Calculated properties

## Te [P3121], (0001) surface, 9.9 Å film
LDA results
computed Eg: 0.0 eV
observed: bulk Te (P3121): band gap = 0.34 eV (crystalline Te)

## monoclinic Ba3Bi4In2 [#12], (010) surface, 9.8 Å thick film
optPBE-vdW results
computed Eg: 0.0 eV

## rhombohedral Co2FeNiSe6 [#146]
r2SCAN results
cell length a: 6.021 Å
length of lattice vector c: 15.91 Å

## Co2Ge3O8 [C2/m], (110) surface, 14.7 Å film
r2SCAN+rVV10 results
net magnetization: 0.5 μ_B/atom

## monoclinic Ba6PtS5 [#12], (010) surface, 6.7 Å thick film
HSE06 results
ionization potential: 4.0 eV

## Mn2NiAl3 [P4/mmm]
optB86b-vdW results
computed Eg: 0.0 eV

## Zr6AuBi2 [P31m], neutral H interstitial, 27-atom cell
BLYP results
DOS near EF (about ±0.4 eV): 0.750 states/eV per atom

## cubic AlFe2Ti [#225], (110) surface, 6.1 Å thick film
PBEsol+DMFT results
largest long-lived d-shell local moment in the paramagnetic state: 0.842 Bohr magnetons
maximum short-time (τ = 0) d-shell moment: 1.922 Bohr magnetons
quasiparticle mass renormalisation: 1.873

## triclinic Ag8In2Sn [#2], neutral In-site vacancy, 33-atom cell, μi = μi(pure element)
r2SCAN+SOC results
remark: doubtful: it includes the strain energy of another functional's geometry
E_f: 0.8 eV

## LaRh2CoGa4 [R-3m], (11-20) surface, 10.4 Å film
r2SCAN results
E_surf: 1.4 J/m^2

## Zn4S3Te [R3m]
r2SCAN results
cell length a: 3.943 Å
length of lattice vector c: 38.66 Å

## monoclinic BiBrMnS2 [#12], Cd atom occupying a Mn lattice site (next to 4 Br and 2 S), 1-in-6 replacement
r2SCAN results
remark: not the ground state
cell spin magnetic moment: 25 Bohr magnetons
highest spin moment of any atom: 4.556 Bohr magnetons

## monoclinic Ag5Al2CuNi2 [#6]
WC results
net magnetization: 0.1 μ_B/atom

## tetragonal Cs3KS2 [#115]
DD-r2SCANH results
computed Eg: 3.8 eV

## gittinsite (CaO7Si2Zr), B atom occupying a Si lattice site, 1-in-6 replacement
PBEsol results
substitution energy E_sub: 4.1 eV

## AgBGeO4 [I-4], (100) surface, 9.7 Å film
HSE06 results
computed Eg: 3.3 eV